Computed values

r2SCAN gives a Se-on-Cl substitution (next to 3 Ca and 3 Sr) in Ca2SrBaN2Cl2 (R3m, #160) (1 out of 8) a net spin moment of the cell of 1 μB and a largest spin moment on one atom of 0.299 μB.
PW91 predicts that a Sn-on-B substitution (site 2 of 3) in GaB3As3Sb (Pmm2, #25) (1 out of 12) (remark: doubtful: it includes the strain energy of another functional's geometry) has a substitution energy of 1.41 eV.
PW91 predicts that Ru3NbTa2 (110) (P4/mmm, #123) (d_slab = 6.5 Å) has a work function of 4.28 eV.
PBE predicts that a (111) film of Ni3Fe (about 10 Å thick, with Pt for the outermost Ni) has a work function of 5.36 eV.
LDA predicts that neutral O at an interstitial site in W2S3Se (P3m1, #156) (24-atom simulation cell) has a calculated widest gap near the Fermi level of 0.613 eV and a calculated gap between filled and empty levels of 0.613 eV.
RPBE gives ZnCdO2 (11-20) (P3m1, #156) (d_slab = 6.9 Å) an electron affinity of 4.68 eV.
r2SCAN gives In2BSb3 (100) (Imm2, #44) (d_slab = 8.4 Å) (remark: doubtful: it includes the strain energy of another functional's geometry) a surface energy of 0.38 J/m2.
HSE06 gives the (11-20) surface of AgCuCl2 (P3m1) (5.9 Å film) an electron affinity of 3.64 eV.
r2SCAN predicts that NaH (Fm-3m) has a calculated widest gap near the Fermi level of 4.404 eV and a calculated gap between filled and empty levels of 4.404 eV.
PET-OMat-S (machine-learned potential) predicts that the (11-20) surface plane of magnesium germanium nitride (MgGeN2) (P3m1, #156) (d_slab = 8.1 Å) has a surface energy of 1.10 J/m2.
LDA gives pyrite copper disulfide a density of states within about 0.4 eV of the Fermi level of 0.492 states/eV per atom.
PBEsol predicts that a Sb-on-Si substitution in silica (SiO2) (Pna21, #33) (dopant: Sb, 12.5%) has a lattice constant a of 5.075 Å, a lattice constant b of 7.425 Å, a lattice constant c of 5.073 Å, a mean distance from the doped site to its 4 nearest neighbours of 1.975 Å and a change in volume per atom of 4.480 %.